Task: estimate the rVV10 result for ZrW2O8 [P-3m1] (remark: doubtful: the cell is unstable against strain in DFT).
Answer: elastic constant C11 85.49 GPa, elastic constant C12 105.6 GPa, elastic constant C13 25.92 GPa, elastic constant C33 12.24 GPa and elastic constant C44 -7.74 GPa

Task: estimate the CHGNet 0.3.0 (machine-learned potential) result for VSnO2 [R-3m].
Answer: elastic constant C11 -194.9 GPa, elastic constant C12 395.7 GPa, elastic constant C13 57.50 GPa, elastic constant C33 158.9 GPa and elastic constant C44 7.22 GPa

Task: estimate the EAM (force field) result for CoCu6Al [R-3m].
Answer: elastic constant C11 207.9 GPa, elastic constant C12 101.5 GPa, elastic constant C13 75.17 GPa, elastic constant C33 229.7 GPa and elastic constant C44 25.79 GPa

Q: What does SevenNet-l3i5 (machine-learned potential) give for CoPt [I41/amd]?
A: The elastic constant C11 is 231.9 GPa, the elastic constant C12 is 255.1 GPa, the elastic constant C13 is 191.9 GPa, the elastic constant C33 is 278.7 GPa and the elastic constant C44 is 97.62 GPa.

Task: estimate the PET-OMat-S (machine-learned potential) result for K3LaBr6 [R-3].
Answer: elastic constant C11 14.82 GPa, elastic constant C12 13.17 GPa, elastic constant C13 7.85 GPa, elastic constant C33 16.41 GPa and elastic constant C44 -4.14 GPa

Q: What does SevenNet-l3i5 (machine-learned potential) give for TlHgInBr6 [P312]?
A: The elastic constant C11 is 26.18 GPa, the elastic constant C12 is 17.77 GPa, the elastic constant C13 is 9.01 GPa, the elastic constant C33 is 11.07 GPa, the elastic constant C44 is 4.95 GPa and the highest zone-centre vibration of the computed cell is 152.7 cm⁻¹.

Q: What does LDA give for Cs2OsO4 [I-42m]?
A: The elastic constant C11 is 32.01 GPa, the elastic constant C12 is 16.70 GPa, the elastic constant C13 is 14.64 GPa, the elastic constant C33 is 21.14 GPa, the elastic constant C44 is 0.11 GPa and the highest zone-centre vibration of the computed cell is 899.4 cm⁻¹.

Task: estimate the PBEsol result for SrCo2N2 [I4/mcm] (remark: doubtful: the cell is unstable against strain in DFT).
Answer: elastic constant C11 244.2 GPa, elastic constant C12 321.4 GPa, elastic constant C13 28.61 GPa, elastic constant C33 86.40 GPa and elastic constant C44 12.17 GPa

Task: estimate the PBEsol result for Mg4Pd5Au [P4/mmm] (remark: doubtful: the cell is unstable against strain in DFT).
Answer: elastic constant C11 99.22 GPa, elastic constant C12 136.5 GPa, elastic constant C13 100.3 GPa, elastic constant C33 179.7 GPa and elastic constant C44 65.94 GPa

Q: What does PET-MAD-S 1.6 (machine-learned potential) give for Al2Te2Se [I41md]?
A: The elastic constant C11 is 58.34 GPa, the elastic constant C12 is 14.31 GPa, the elastic constant C13 is 6.85 GPa, the elastic constant C33 is 36.45 GPa, the elastic constant C44 is 13.57 GPa and the highest zone-centre vibration of the computed cell is 420.9 cm⁻¹.

Q: What does PET-OMat-S (machine-learned potential) give for Mg4Bi3 [I-43d]?
A: The elastic constant C11 is 40.19 GPa, the elastic constant C12 is 29.28 GPa and the elastic constant C44 is -1.13 GPa.

Task: estimate the r²SCAN result for Ti2Cr2C3 [R-3m] (remark: doubtful: the cell is unstable against strain in DFT).
Answer: elastic constant C11 389.2 GPa, elastic constant C12 170.5 GPa, elastic constant C13 122.2 GPa, elastic constant C33 352.8 GPa and elastic constant C44 -122.8 GPa

Task: estimate the SevenNet-0 (machine-learned potential) result for CsNa2CuS2 [I4/mmm] (remark: doubtful: the cell is unstable against strain in DFT).
Answer: elastic constant C11 41.94 GPa, elastic constant C12 14.61 GPa, elastic constant C13 21.71 GPa, elastic constant C33 34.80 GPa and elastic constant C44 -3.12 GPa

Q: What does CHGNet 0.3.0 (machine-learned potential) give for NbWO5 [P4/nmm]?
A: The elastic constant C11 is -126.9 GPa, the elastic constant C12 is -41.24 GPa, the elastic constant C13 is -15.12 GPa, the elastic constant C33 is 92.06 GPa, the elastic constant C44 is 6.89 GPa and the highest zone-centre vibration of the computed cell is 1022 cm⁻¹.

Task: estimate the PBEsol result for K2LaReN4 [I-4] (remark: doubtful: the cell is unstable against strain in DFT).
Answer: elastic constant C11 84.85 GPa, elastic constant C12 34.33 GPa, elastic constant C13 40.15 GPa, elastic constant C33 33.71 GPa and elastic constant C44 -10.33 GPa

Q: What does SevenNet-l3i5 (machine-learned potential) give for Pd3ZnIn2 [P4/mmm] (remark: doubtful: it relaxed to a cell whose proportions differ from the given one's by over 8%)?
A: The elastic constant C11 is 120.8 GPa, the elastic constant C12 is 120.9 GPa, the elastic constant C13 is 117.9 GPa, the elastic constant C33 is 134.8 GPa and the elastic constant C44 is 25.86 GPa.